Computed values

Q: What does r²SCAN give for Si: the Si(001) surface with 1 Br, 1 Cl, 1 Si and 1 H added, structure a00e02?
A: The E − E_initial is -0.53 eV.

Q: What does LDA (rigid bands) give for the Si6 film with CH3 top and H bottom termination at −2% strain and 9×10¹² electrons/cm²?
A: The bandgap Stark shift is -56 meV and the capacitive equivalent oxide thickness (CET) is 1.83 nm.